Simulation summary

Ti$_{34}$N$_{41}$ [Amm2] | r2SCAN | density 4.51 g/cm³ | energy above competing phases 74 meV/atom | cohesive energy 6.47 eV/atom | states at Fermi level 0.27 per eV per atom
KY$_{2}$AgTe$_{4}$ [Cmcm] | r²SCAN+rVV10 | density 5.43 g/cm³ | energy above competing phases 16 meV/atom | cohesive energy 4.21 eV/atom
ZrOsP [P-62m] | r2SCAN | density 11.27 g/cm³ | cohesive energy 6.74 eV/atom | states at Fermi level 0.67 per eV per atom
NiAuZn [P4mm] | vdW-DF-cx | density 13.13 g/cm³ | energy above competing phases 33 meV/atom | states at Fermi level 0.40 per eV per atom